We ran r2SCAN+rVV10 on KSbS2 in P21/c (remark: without LO-TO splitting) and found that its highest Γ-point phonon frequency is 353 cm⁻¹.

We ran r2SCAN+rVV10, without spin-orbit coupling, at 300 K on BaPb3Te4 in Cmmm and found that its m*_DOS,e is 0.31 m0 and its valence-band DOS effective mass is 1.31 m0.